First-principles data

Rh (Fm-3m), free-standing 1.14 nm thick (100) film, 6 atomic layers, with 6.9 Cl atoms/nm² adsorbed in an ordered layer on the top face, 300 K, current along [011]
functional: PBEsol on rescaled r2SCAN geometries
remark: not checked against measurements; functionals differ widely on its moments
Sharvin conductance per width G_Sh/W at a Fermi-level offset of -0.2 eV: 19.6 G₀/nm
Sharvin conductance per width G_Sh/W at a Fermi-level offset of -0.1 eV: 18.5 G₀/nm
Sharvin conductance per width G_Sh/W at a Fermi-level offset of +0.1 eV: 20.4 G₀/nm
Sharvin conductance per width G_Sh/W at a Fermi-level offset of +0.2 eV: 19.6 G₀/nm

Al3Ru2 (I4/mmm), isolated 1.43 nm thick (001) slab, 10-atomic-layer slab, both surfaces Al-terminated, unrelaxed spacing of 1.26 Å to the subsurface Ru layer, T = 300 K, transport along [110]
functional: PBEsol + non-self-consistent spin-orbit coupling on rescaled r2SCAN geometries
remark: not checked against measurements
ballistic Landauer conductance per width: 8.92 G₀/nm
area-specific ballistic conductance G_bal/A: 0.484 ×10¹⁵ S/m²
(G_bal/A)/(G_bal/A)_bulk: 0.949
fraction of bulk conductivity at the same constant scattering time: 1.12

Al3Os2 (I4/mmm), isolated 1.76 nm thick (110) slab, 8-atomic-layer film with current flowing along [1-10] at 300 K
functional: PBEsol on rescaled r2SCAN geometries
remark: not checked against measurements
ballistic Landauer conductance per width: 12.4 G₀/nm
area-specific ballistic conductance G_bal/A: 0.549 ×10¹⁵ S/m²
(G_bal/A)/(G_bal/A)_bulk: 0.947
fraction of bulk conductivity at the same constant scattering time: 0.499

W (Im-3m), isolated 1.12 nm thick (110) slab, slab of 5 atomic layers, ordered Cl adlayer (7 atoms/nm²) on the top surface, 300 K, transport along [1-1-1]
functional: RPBE on rescaled r2SCAN geometries
remark: not checked against measurements; the adsorbed atoms are so close that they probably repel and overlap
ballistic Landauer conductance per width: 12.2 G₀/nm
area-specific ballistic conductance G_bal/A: 0.835 ×10¹⁵ S/m²
(G_bal/A)/(G_bal/A)_bulk: 0.968
fraction of bulk conductivity at the same constant scattering time: 0.642
ballistic conductance normalised by that of the bare film for the same transport direction: 0.724

Co (P6_3/mmc), isolated 0.79 nm thick (0001) slab, slab of 4 atomic layers, ordered Cl adlayer (9.6 atoms/nm²) on the top surface, 300 K, transport along [1-100]
functional: r2SCAN on rescaled PBEsol geometries
remark: not checked against measurements; a lower magnetic state may have been missed; the adsorbed atoms are so close that they probably repel and overlap
ballistic Landauer conductance per width: 10.2 G₀/nm
area-specific ballistic conductance G_bal/A: 0.989 ×10¹⁵ S/m²
(G_bal/A)/(G_bal/A)_bulk: 0.961
fraction of bulk conductivity at the same constant scattering time: 1.04
majority-spin ballistic conductance fraction G_maj/(G_maj + G_min): 56 %
ballistic conductance normalised by that of the bare film for the same transport direction: 0.987

CoSi2 (Fm-3m), isolated 1.24 nm thick (100) slab, thickness 9 atomic layers, two Si-terminated surfaces, plus an ordered top-side O adlayer, areal density 7.1 at./nm², T = 300 K, I ∥ [011]
functional: DFT (r2SCAN)
remark: not checked against measurements; magnetic here, unlike the bulk, perhaps spuriously
ballistic Landauer conductance per width: 8.98 G₀/nm
area-specific ballistic conductance G_bal/A: 0.561 ×10¹⁵ S/m²
(G_bal/A)/(G_bal/A)_bulk: 0.703
fraction of bulk conductivity at the same constant scattering time: 0.527
majority-spin ballistic conductance fraction G_maj/(G_maj + G_min): 53 %
ballistic conductance normalised by that of the bare film for the same transport direction: 0.684

WSi2 (I4/mmm), isolated 1.14 nm thick (110) slab, slab of 5 atomic layers, ordered O adlayer (5.6 atoms/nm²) on the top surface, 300 K, transport along [1-1-1]
functional: RPBE on rescaled r2SCAN geometries
remark: not checked against measurements
Sharvin conductance per width G_Sh/W at a Fermi-level offset of -0.2 eV: 6.44 G₀/nm
Sharvin conductance per width G_Sh/W at a Fermi-level offset of -0.1 eV: 6.06 G₀/nm
Sharvin conductance per width G_Sh/W at a Fermi-level offset of +0.1 eV: 4.88 G₀/nm
Sharvin conductance per width G_Sh/W at a Fermi-level offset of +0.2 eV: 4.68 G₀/nm

TaC (Fm-3m), isolated 0.89 nm thick (100) slab, 4-atomic-layer film with current flowing along [001] at 300 K
functional: PBEsol + non-self-consistent spin-orbit coupling on rescaled r2SCAN geometries
remark: not checked against measurements
ballistic Landauer conductance per width: 10.4 G₀/nm
area-specific ballistic conductance G_bal/A: 0.906 ×10¹⁵ S/m²
(G_bal/A)/(G_bal/A)_bulk: 0.956
fraction of bulk conductivity at the same constant scattering time: 0.783

Al2Cu (I4/mcm), isolated 3.11 nm thick (110) slab, 29 atomic layers, Al termination on both faces, as-cut d_12 = 1.35 Å to the subsurface Al layer, ordered F overlayer on the top face, coverage 4.9 atoms nm⁻², T = 300 K, I ∥ [001]
functional: PBEsol on rescaled r2SCAN geometries
remark: not checked against measurements
Sharvin conductance per width G_Sh/W at a Fermi-level offset of -0.2 eV: 27.5 G₀/nm
Sharvin conductance per width G_Sh/W at a Fermi-level offset of -0.1 eV: 27.8 G₀/nm
Sharvin conductance per width G_Sh/W at a Fermi-level offset of +0.1 eV: 28.4 G₀/nm
Sharvin conductance per width G_Sh/W at a Fermi-level offset of +0.2 eV: 26.9 G₀/nm

MoP (P-6m2), isolated 1.13 nm thick (11-20) slab, slab of 7 atomic layers, ordered H adlayer (5.6 atoms/nm²) on the top surface, 300 K, transport along [1-100]
functional: PBEsol on rescaled r2SCAN geometries
remark: not checked against measurements; functionals differ widely on its moments
Sharvin conductance per width G_Sh/W at a Fermi-level offset of -0.2 eV: 3.79 G₀/nm
Sharvin conductance per width G_Sh/W at a Fermi-level offset of -0.1 eV: 3.19 G₀/nm
Sharvin conductance per width G_Sh/W at a Fermi-level offset of +0.1 eV: 3.99 G₀/nm
Sharvin conductance per width G_Sh/W at a Fermi-level offset of +0.2 eV: 3.79 G₀/nm

W2N (I41/amd), free-standing 0.79 nm thick (001) film, 12 atomic layers, both faces W-terminated and cut 0.14 Å above the next N layer, 300 K, current along the more conductive in-plane <100> axis
functional: RPBE on rescaled r2SCAN geometries
remark: not checked against measurements
Sharvin conductance per width G_Sh/W at a Fermi-level offset of -0.2 eV: 8.16 G₀/nm
Sharvin conductance per width G_Sh/W at a Fermi-level offset of -0.1 eV: 8.45 G₀/nm
Sharvin conductance per width G_Sh/W at a Fermi-level offset of +0.1 eV: 7.60 G₀/nm
Sharvin conductance per width G_Sh/W at a Fermi-level offset of +0.2 eV: 7.54 G₀/nm

TaP (I4_1md), isolated 1.14 nm thick (001) slab, non-symmetric slab, 8 layers of atoms, tantalum-terminated upper face decorated with ordered oxygen adatoms (9 nm⁻²), at 300 K, current parallel to the less resistive <100> axis in the film plane
functional: PBEsol + non-self-consistent spin-orbit coupling on rescaled r2SCAN geometries
remark: not checked against measurements
ballistic Landauer conductance per width: 4.75 G₀/nm
area-specific ballistic conductance G_bal/A: 0.325 ×10¹⁵ S/m²
(G_bal/A)/(G_bal/A)_bulk: 9.09
fraction of bulk conductivity at the same constant scattering time: 11.2